Calculated properties

[DFT-r2SCAN] CaPdSb in P63/mmc: net magnetic moment μ = 0.0 Bohr magnetons per atom
[DFT-r2SCAN] NiMn(CN)4 in Immm: maximum local magnetic moment = 4.04 μB, saturation magnetisation μ_0M_s = 0.00 T, energy advantage of parallel spin alignment over the best alternative arrangement = -28 meV per magnetic atom
[DFT-r2SCAN] AgTaSe3 in Cmcm: net magnetic moment μ = 0.0 Bohr magnetons per atom
[r2SCAN+rVV10] Ca2MgBr6 in P-31m: mass density = 3.54 g/cm3, formation energy ΔE_cp relative to the most competing phases = 13 meV per atom, cohesion energy = 3.76 eV per atom
[DFT-r2SCAN] ScNbIn2 in P4/mmm: maximum local magnetic moment = 0.51 μB, saturation magnetisation μ_0M_s = 0.09 T, Fermi-level spin polarization magnitude = 29 %, energy advantage of parallel spin alignment over the best alternative arrangement = 0.4 meV per magnetic atom
[r2SCAN+U] NiF3 in C2/c: maximum local magnetic moment = 1.00 μB, saturation magnetisation μ_0M_s = 0.27 T, Fermi-level spin polarization magnitude = 100 %, energy advantage of parallel spin alignment over the best alternative arrangement = 7.8 meV per magnetic atom
[r2SCAN+rVV10] Cs2Hg3Te4 in Pbcn: ΔH_f = -0.6 eV per atom
[DFT-r2SCAN] antifluorite K2S: net magnetic moment μ = 0.0 Bohr magnetons per atom
[DFT-PBEsol] Cu2Mg3S4 in R-3m: mass density = 3.75 g/cm3
[DFT-PBE] CrNb3N3 in Pm-3m: ΔH_f = -0.8 eV per atom
[r2SCAN+rVV10] AgInGeS4 in I-4: formation energy ΔE_cp relative to the most competing phases = 9 meV per atom
[r2SCAN+rVV10] rocksalt PbPo: elastic shear modulus = 25 GPa, modulus of elasticity = 63 GPa
[DFT-PBEsol] Li2CoS2 in I212121: net magnetic moment μ = 0.0 Bohr magnetons per atom
[r2SCANh] CaSbO2Br in P21/m: volume = 20 Å³/atom
[DFT-PBE] FeVO2F4 in Pc: volume = 14 Å³/atom
[DFT-r2SCAN] ZnMnFe2S4 in I-42m (remark: the magnetic order is undecided): maximum local magnetic moment = 4.04 μB, saturation magnetisation μ_0M_s = 0.00 T
[DFT-HSE06] GeO2 in I-43m: calculated smallest direct gap = 5.87 eV; vs measured: GeO2 (rutile, P42/mnm): band gap = 4.68 eV
[r2SCAN+U+rVV10] CsCoBr3 in P63/mmc: degree of spin polarisation of a current flowing in the best direction = 0.0 %, largest altermagnetic band splitting = 0.00 eV, average altermagnetic (AM) splitting of opposite-spin bands = 0.000 eV, E(lowest non-altermagnetic order) − E(lowest altermagnetic order) = -0.7 meV per magnetic atom
[DFT-PBE] KAlSe2 in I-42d: mass density = 3.12 g/cm3, formation energy ΔE_cp relative to the most competing phases = 42 meV per atom, cohesion energy = 3.50 eV per atom
[r2SCAN+U] NiPd2Cl6 in C2/m: mass density = 3.96 g/cm3, formation energy ΔE_cp relative to the most competing phases = 54 meV per atom
[r2SCAN+rVV10] SrZnB4 in Cmmm: elastic shear modulus = 98 GPa, modulus of elasticity = 237 GPa
[r2SCAN+U+V] K3FeBrF5 in P4/m, element: Fe: average linear-response Hubbard U (r2SCAN) = 3.98 eV, mean linear-response V (metal–ligand, r2SCAN) = 0.75 eV
[r2SCAN+rVV10] SnP2O6Cl2 in P-3: ΔH_f = -2.0 eV per atom
[DFT-r2SCAN] AuTaS3 in Cmcm: mass density = 8.47 g/cm3, formation energy ΔE_cp relative to the most competing phases = 42 meV per atom, cohesion energy = 4.78 eV per atom, DOS(E_F) = 0.01 per eV per atom
[r2SCAN+rVV10] rhombohedral FeF3 in R-3c: ΔH_f = -2.6 eV per atom; vs measured: formation enthalpy = -1042.3 kJ/mol (298 K)
[r2SCAN+U] Li3Co5O8 in R-3m (remark: the magnetic order is undecided): maximum local magnetic moment = 2.55 μB, saturation magnetisation μ_0M_s = 0.00 T
[DFT-r2SCAN] BaAgAl2Sn in P4/nmm: volume = 25 Å³/atom
[DFT-r2SCAN] Ba5Ni5Bi in P-6m2: mass density = 6.32 g/cm3, cohesion energy = 3.40 eV per atom, DOS(E_F) = 0.43 per eV per atom
[GW (G0W0 from r2SCAN)] LuHfTaO6 in Cc: calculated band gap E_g = 5.8 eV
[DFT-r2SCAN] AlCrO3(AsO4) in P1: ΔH_f = -1.9 eV per atom
[DFT-PBE] Gd2CS in R-3m: maximum local magnetic moment = 6.88 μB, saturation magnetisation μ_0M_s = 0.00 T, Fermi-level spin polarization magnitude = 0.0 %, energy advantage of parallel spin alignment over the best alternative arrangement = -3 meV per magnetic atom
[r2SCAN+rVV10] BeGaReO6 in P21: net magnetic moment μ = 0.0 Bohr magnetons per atom